crystal & space group & system & measured & functional & remark & result \\
\hline
MoRuNi$_2$ & I$\bar{4}$m2 & - & - & DFT-PBEsol & - & density of electronic states g(E) within roughly 0.2 eV on either side of the Fermi level 1.010 states/eV per atom; Fermi-surface average of v$_F$ 2.653 10⁵ m/s; G$_{VRH}$ 112.3 GPa; Young's modulus (Voigt–Reuss–Hill average) 297.2 GPa; elastic modulus C$_{11}$ 356.5 GPa; elastic modulus C$_{12}$ 243.3 GPa \\
HfZrCdAg & P4mm & - & - & DFT-PBEsol & - & density of electronic states g(E) within roughly 0.2 eV on either side of the Fermi level 0.485 states/eV per atom; Fermi-surface average of v$_F$ 4.531 10⁵ m/s; G$_{VRH}$ 40.94 GPa; Young's modulus (Voigt–Reuss–Hill average) 108.7 GPa; elastic modulus C$_{11}$ 156.3 GPa; elastic modulus C$_{12}$ 54.80 GPa \\
Ti$_2$TaW$_3$ & Cmmm & - & - & hybrid DFT (HSE06) & - & density of electronic states g(E) within roughly 0.2 eV on either side of the Fermi level 0.995 states/eV per atom; G$_{VRH}$ 65.36 GPa; Young's modulus (Voigt–Reuss–Hill average) 178.7 GPa; isotropic Poisson ratio (VRH) 0.367; polycrystalline longitudinal sound velocity 4.684 km s⁻¹; aggregate shear-wave velocity V$_S$ 2.146 km s⁻¹ \\
L12 MnPt$_3$ & Pm$\bar{3}$m & ε$_{biax}$ = -1% in the (111) plane & unstrained MnPt3 (Cu3Au type, Pm-3m): ordered moment = 3.6 μB (for Mn, 77 K, atomically ordered) & OFR2 & - & density of electronic states g(E) within roughly 0.2 eV on either side of the Fermi level 0.754 states/eV per atom; Fermi-surface average of v$_F$ 4.334 10⁵ m/s; spin polarization near the Fermi level 22.46 %; max. atomic spin moment m$_s$ 3.843 μB; strain-induced change in total energy 4.266 meV/atom; average in-plane stress (tensile positive) -4.558 GPa \\
V$_2$Fe & Cmcm & in the unit cell of Ti$_2$Fe & - & optB88-vdW & - & density of electronic states g(E) within roughly 0.2 eV on either side of the Fermi level 1.200 states/eV per atom; spin polarization near the Fermi level 38.65 %; max. atomic spin moment m$_s$ 1.056 μB \\
VTa2NbC4 & Pmmm & - & - & DFT (r2SCAN) & - & density of electronic states g(E) within roughly 0.2 eV on either side of the Fermi level 0.399 states/eV per atom \\
Ta$_5$Pt & C2/m & - & - & DFT-PBEsol & - & density of electronic states g(E) within roughly 0.2 eV on either side of the Fermi level 0.655 states/eV per atom; G$_{VRH}$ 82.08 GPa; Young's modulus (Voigt–Reuss–Hill average) 220.1 GPa; isotropic Poisson ratio (VRH) 0.341; polycrystalline longitudinal sound velocity 4.372 km s⁻¹; aggregate shear-wave velocity V$_S$ 2.150 km s⁻¹ \\
Ag$_5$Cu & Pmmm & - & - & SG4 & - & density of electronic states g(E) within roughly 0.2 eV on either side of the Fermi level 0.268 states/eV per atom \\
LaFe$_2$Si$_2$ & I4/mmm & - & - & DFT-PBEsol & - & density of electronic states g(E) within roughly 0.2 eV on either side of the Fermi level 0.689 states/eV per atom \\
WC-type molybdenum mononitride & P$\bar{6}$m2 & - & - & GW (G0W0@PBEsol) & - & density of electronic states g(E) within roughly 0.2 eV on either side of the Fermi level 0.533 states/eV per atom; Fermi-surface average of v$_F$ 6.514 10⁵ m/s \\
NiAs-type PtSn & P63/mmc & -0.8% biaxial strain in the (11-20) plane & - & revTPSS & - & density of electronic states g(E) within roughly 0.2 eV on either side of the Fermi level 0.355 states/eV per atom; Fermi-surface average of v$_F$ 10.11 10⁵ m/s; strain-induced change in total energy 1.788 meV/atom; average in-plane stress (tensile positive) -1.586 GPa \\
ZrTiMo2Si2 & P4mm & - & - & DFT-PBEsol & - & density of electronic states g(E) within roughly 0.2 eV on either side of the Fermi level 0.648 states/eV per atom \\
NbCoSi & P-62m & - & - & AM05 & doubtful: the average over energy may be far from the value at the Fermi level itself, and can even change the other way & density of electronic states g(E) within roughly 0.2 eV on either side of the Fermi level 0.853 states/eV per atom \\
NiPdIn$_4$ & P4/mmm & - & - & DFT-PBEsol & - & density of electronic states g(E) within roughly 0.2 eV on either side of the Fermi level 0.425 states/eV per atom \\
La$_5$LuIn$_2$N$_2$ & I4/mmm & - & - & DFT-PBEsol & - & density of electronic states g(E) within roughly 0.2 eV on either side of the Fermi level 0.539 states/eV per atom; G$_{VRH}$ 46.95 GPa; Young's modulus (Voigt–Reuss–Hill average) 116.6 GPa; elastic modulus C$_{11}$ 126.0 GPa; elastic modulus C$_{12}$ 53.65 GPa; elastic modulus C$_{13}$ 44.04 GPa \\
ordered Zr$_{0.5}$Ti$_{0.5}$VSi & P4mm & in the unit cell of ZrTiTa$_2$Si$_2$ & - & r2SCAN-L & - & density of electronic states g(E) within roughly 0.2 eV on either side of the Fermi level 0.628 states/eV per atom \\